Rh adatom on the (100) surface of fcc Rh, non-reconstructed surface / GGA-PBEsol (remark: the same calculation in r2SCAN missed its lab check) / activation energy for migration: 1.01 eV / activation energy of diffusion, formation plus migration: 1.93 eV
amorphous HfO2 with 6.7 OH per nm², reaction O-[C3H9Si]* + HfCpCl3 → O-Hf(C5H5)Cl2* + [C3H9Si]Cl (HfCpCl3 = trichloro(cyclopentadienyl)hafnium) at a full inhibitor layer of (dimethylamino)trimethylsilane (bound by SiMe3(NMe2) + H* → SiC3H9* + C2H7N; 2.5 per nm²), 1.19 nm² cell, gas at 10 Pa / transition-state theory on optB88-vdW//r²SCAN+rVV10 (remark: not checked against measurements; from a constrained structure, not a true saddle; one patch of a glass that a learned potential made; the products lie above the transition state; with estimated vibrations) / kB T² d ln k/dT for the reaction from the adsorbed state at 250 °C: 0.72 eV / log10 of the surface reaction rate constant relative to the adsorbed state, k in s⁻¹, T = 250 °C: 5.0 / log10 of the reactive sticking coefficient at 250 °C: -4.8
Ir(111)-(2×2) with 0.25 ML of O in fcc sites, surface O atom (bonded to Ir, and to C of the adsorbate; 0.8 Å above the adsorbate-free surface's top heavy atom) beside reacted acetic acid (split into C2H3O (on Ir and O) and OH (on Ir)), surface coverage 0.98 nm⁻² / r²SCAN+rVV10 (remark: other products may be lower) / length of the O–Ir bond: 2.07 Å / substrate–adsorbate bond distance d(O–C): 1.27 Å
bare (0001) face of ruthenium, reaction Ru(EtCp)2 → C14H17Ru* + H* (by C-H scission; Ru(EtCp)2 = bis(ethylcyclopentadienyl)ruthenium) at a full inhibitor layer of diethyl disulfide (bound by Et2S2 → 2 C2H5S*; 2.5 per nm²), less one molecule per cell,, 1.57 nm² supercell, gas pressure 10 Pa / transition-state theory on r²SCAN+rVV10 (remark: not checked against measurements; assumes that the H is carried off; with estimated vibrations) / log10 of net reaction events per site per second at 150 °C, disregarding competing reactions: 4.2 / log10 of net reaction events per site per second at 250 °C, disregarding competing reactions: 4.1 / log10 of net reaction events per site per second at 350 °C, disregarding competing reactions: 4.1
the gas-phase reaction RuO4 + SiH3NHSiH3 → RuO3(N(SiH3)2)(OH), second reactant: a molecular model of an imide bridge; surface modeled: silicon nitride / PW6B95-D3(BJ)//ωB97X-D3(BJ) (remark: not checked against measurements; spin-contaminated; part of the path wasn't followed, so the barrier may be higher) / Δ‡H at 298 K (singlet PES, referenced to separated reactants): 125.4 kJ mol⁻¹
gas-phase reaction [GaCl2(OMe)]2 → 2 GaCl2(OMe) / a collision-limit estimate on ωB97M-V//PBE0-D3(BJ) (remark: not checked against measurements) / maximum possible log10 k∞ at 200 °C, k∞ in s⁻¹: -4.3 / maximum possible log10 k∞ at 300 °C, k∞ in s⁻¹: 0.0 / maximum possible log10 k∞ at 400 °C, k∞ in s⁻¹: 3.0
Si-substituted HfO2 (monoclinic, P21/c) with a Si cation fraction of 6.25%, +1% biaxial strain relative to the polar phase's (111) plane, lowest-energy orientation for this phase, one Hf30Si2O64 SQS cell / r²SCAN+rVV10 (remark: the monoclinic phase is strongly distorted) / ρ: 9.621 g/cc / effective polar phonon wavenumber: 259 cm-1
BaPd5 (P6/mmm, #191), crystal structure from r2SCAN / GGA-PBEsol / resistivity–mean free path product for transport along a, constant-λ approximation: 13.9 ×10⁻¹⁶ Ω m² / ρ₀λ product along c (constant mean free path approximation): 7.86 ×10⁻¹⁶ Ω m² / ρλ product (constant mean free path, from the direction-averaged conductivity): 11.1 ×10⁻¹⁶ Ω m²
aqueous conversion of [Ta(C3H6NO3)(OH)4] (octahedral, singlet, ligand bound by 1 alcohol O and 1 carboxyl O, protonated at amine N) to [Ta(C3H5NO3)(OH)3(H2O)] (pentagonal bipyramidal, singlet, ligand bound by 1 alcohol O, 1 amine N and 1 carboxyl O), balanced by liquid water; ligand, in any protonation state: L-serinate / LC-ωPBE-D3(BJ)/SMD//B3LYP-D4 with no outer waters (remark: not checked against measurements) / standard Gibbs energy change at 25 °C: 15.9 kJ mol⁻¹
bare (110) face of molybdenum, reaction Ru(EtCp)2 → C14H17Ru* + H* (by C-H scission; Ru(EtCp)2 = bis(ethylcyclopentadienyl)ruthenium) at a full inhibitor layer of bis(dimethylamino)dimethylsilane (bound by SiMe2(NMe2)2 → SiC6H17N2* + ½ H2; 2.0 per nm²), 1.54 nm² supercell, gas pressure 10 Pa / transition-state theory on optB88-vdW//r²SCAN+rVV10 (remark: not checked against measurements; an unconfirmed saddle; the inhibitors move aside, over an unknown barrier; with estimated vibrations) / kB T² d ln k/dT for the reaction from the adsorbed state at 250 °C: 0.88 eV / log10 of the surface reaction rate constant relative to the adsorbed state, k in s⁻¹, T = 250 °C: 4.4 / log10 kr (reverse reaction, kr in s⁻¹) at 250 °C: 2.2 / log10 of the reactive sticking coefficient at 250 °C: -5.3
Br-covered Al(111) at a coverage of 14.5 Br atoms/nm², starting from the clean surface, 0.83 nm² slab cell / r²SCAN+rVV10 (remark: a rebuilt layer, which a real surface needn't reach; from a provisional projection) / initial-state average ICOHP of the back bonds to Al left unbroken, for surface Al that gains 1 added Br neighbors: -1.92 eV / avg. ICOHP (Al–Al back bonds, intact), after modification, surface Al bound to 1 added Br: -2.03 eV
a-Al2O3 slab with 7.2 surface OH per nm², reaction Ru(cymene)(chd) → Ru(cymene)* + chd (Ru(cymene)(chd) = (1,3-cyclohexadiene)(p-cymene)ruthenium), in-plane cell area 1.11 nm² / r²SCAN+rVV10 (remark: not checked against measurements; one patch of a glass that a learned potential made; other bonds change too; the adsorbed product is no minimum; the slab has a lower form) / by-product desorption energy: 0.99 eV